At the r²SCAN+U level, Li₃Cu₄CrO₈ in C2/m shows a magnetization M of 0.19 μ_B/atom.
According to r2SCAN, CrIrGa₂ in Fm3̄m has a mean Bader charge on chromium atoms of 0.76 e, a mean Bader charge on iridium atoms of -1.50 e and a mean Bader charge on gallium atoms of 0.37 e.
According to r2SCAN, CaHg₄F₁₂ in I4/mmm has a bare intraband plasma frequency ħω_p of 2.38 eV, a lowest bare plasma energy over all polarisations of 1.81 eV, a lowest volume plasmon energy Ep of 1.87 eV, an above-plasmon transparency window width of 0.40 eV, a solar absorptance αs (opaque) of 68 % and a visible transmittance T_vis at a film thickness of 10 nm of 90 %.
According to r²SCAN+rVV10, KLi₂PSe₄ in I4̄2m has a bulk modulus B of 28 GPa.
According to r2SCAN, Ti6IrTe2 in P-62m has a first-neighbor distance r(Ti–Ir) of 2.52 Å and a first-neighbor distance r(Ti–Te) of 2.79 Å.
At the r²SCAN+rVV10 level, Ba₈Bi₅S in I4̄ shows a main component Vzz of the EFG tensor at S of 2.07 ×10²¹ V/m², a S quadrupolar asymmetry parameter ηQ of 0.00, an abs(CQ) for S of 3.47 MHz and a highest nuclear quadrupole resonance frequency of sulfur of 1.73 MHz.
At the r2SCAN level, AgAu₃Si in Amm2 shows an interband part of Im ε(ω) at a photon energy of 3 eV of 8.2 and an interband part of Im ε(ω) at a photon energy of 5 eV of 5.4.
According to r2SCAN, Nb2PtAu in P4/mmm has a bulk modulus B of 218 GPa.
At the r2SCAN level, TlMnPaO₆ in P312 shows a magnetization M of 0.00 μ_B/atom.
According to r²SCAN+U, MnTeO₄ in P2₁/c has a 46 component of the elastic stiffness tensor in Voigt notation of -43.8 GPa.
According to r2SCAN, Zr₃FeZn₂ in P4/mmm has a D(EF) of 0.58 per eV per atom.
According to r2SCAN, Sc₂Fe₅AlB₂ in P4/mbm has a μ_0M_s of 0.74 T and a spin polarization ratio at the Fermi level of -42 %.